With HSE06 hybrid DFT, we obtain for the (10-11) surface of Mg8ScPt6 (space group R-3) (12.3 Å film) a DOS within ~0.2 eV of E_F of 0.328 states/eV per atom.
Calculations on the (0001) surface of Ni-Sn compound NiSn3 (space group P63/m, no. 176) (5.9 Å film) with PET-OMat-S (machine-learned potential) yield a specific surface energy of 0.34 J m-2.
Calculations on Pt-site Au (site 2 of 2) in Rh-Pt-Pd compound RhPt4Pd7 (space group P-3m1, no. 164) (25% Au) with DFT (PBEsol) yield a DOS within ~0.4 eV of E_F of 1.536 states/eV per atom.
Calculations on B substituting for S (4-fold site) in Mo3S4 (space group R-3) (1 in 16) with DFT (PBEsol) yield a ΔE_sub of 3.45 eV.